DFT results

* SrCaPd2O6 [Amm2], -0.8% uniaxial deformation along [010]: r²SCAN distance from Pd to its farthest first-shell neighbor 2.048 Å, average transverse strain 0.190 %
* Ba4Mg3Zn [P4/mmm]: LDA cell volume per atom 35.3 Å^3/atom
* Ni3Se4 [Fd-3m], (001) in-plane biaxial strain of +0.5%: PET-OMat-S (machine-learned potential) elastic strain energy 0.311 meV per atom, mean biaxial stress (tension positive) 0.559 GPa
* MgCd3Se4 [C2/m]: r²SCAN cell volume per atom 22.4 Å^3/atom
* LaNi [P63/mmc]: r²SCAN electronic DOS in a window of about ±0.2 eV centered on the Fermi energy 0.914 states/eV per atom, Fermi velocity averaged over the Fermi surface 3.703 10⁵ m/s
* MoCo5 [Cmmm]: MACE-MPA-0 (machine-learned potential) cell volume per atom 11.4 Å^3/atom
* PbZn7O8 [P3m1]: vdW-DF-cx (remark: doubtful: it includes the strain energy of another functional's geometry) enthalpy of formation -1.49 eV atom⁻¹
* RuZrNbN2 [R3m]: optB86b-vdW electronic DOS in a window of about ±0.2 eV centered on the Fermi energy 0.565 states/eV per atom